## intermetallic WMnFe4 [F-43m], point defect Bi_W, 1 in 4
r²SCAN results
average DOS within approximately ±0.4 eV of the Fermi level: 0.548 states/eV per atom
spin polarisation near the Fermi level: -5.36 %
net spin magnetic moment per cell: 49.81 μ_B
largest single-site spin moment (m_max): 3.602 μ_B

## CsKO2 [C2/c], neutral Cs vacancy, 32-atom cell
r²SCAN results
net spin magnetic moment per cell: 1 μ_B